{"compound": "gas-phase dissociation Se(tBu)2 → Se(tBu) + tBu", "method": "PBE0-D3(BJ)//ωB97X-D3(BJ)", "remark": "not checked against measurements", "BDE(0 K) [eV]": 2.24}
{"compound": "substrate-free (100) slab of 6 cation planes cut from body-centered tetragonal AlN (space group P42/mnm)", "system": "2×1 slab with H2O adsorbed on both sides, 3 per 33 Å² on each, indexed to a 5.3 × 5.3 × 3.1 Å cell", "method": "r2SCAN+rVV10", "remark": "not checked against measurements", "average Bader charge on the cations of cation plane 1, counting inwards from the surface (mean of the two sides) [e]": 2.45, "average Bader charge on the cations of cation plane 2, counting inwards from the surface (mean of the two sides) [e]": 2.42, "average Bader charge on the cations of cation plane 3, counting inwards from the surface (mean of the two sides) [e]": 2.42}
{"compound": "monoclinic ZrO2", "space_group": "P21/c", "system": "Si on Zr's site next to Si on Zr's site, charge -1, spin 1/2, about C1 symmetry, nucleus: Si with 6 O at 1.78 to 1.87 Å, part of the defect, 3.31 Å from the atom with the most spin", "method": "HSE06 hybrid DFT", "remark": "this charge is never the stable one", "atomic spin population (Voronoi partitioning) [electrons]": 0.015, "Ns↑ − Ns↓ in the atom's PAW sphere [electrons]": 0.010, "p-orbital spin population in the atom's PAW sphere [electrons]": 0.004, "d contribution to the site's PAW-sphere spin magnetisation [electrons]": 0.001}
{"compound": "clean rutile GeO2 (110) surface", "system": "ordered monolayer of the phosphonic acid C6H7O3P (R-PO(OH)2 → RPO3H* + H*, R = phenyl, H* on a surface anion), 2.8 × 10¹⁴ molecules/cm², 1 per cell", "method": "BEEF-vdW on rev-vdW-DF2 geometries", "remark": "this kind of calculation missed its lab check; sensitive to the slab's thickness; such changes were mostly too negative", "work function change upon coating (vacuum level shift, no band bending) [eV]": -2.53}